compound, symmetry, functional, remark, net moment [μB/atom]
Mn3Sn, P63/mmc, r2SCAN meta-GGA, -, 2.80
Co3 Hf2 Y1, "P4/mmm, #123", MS2, doubtful, 0.40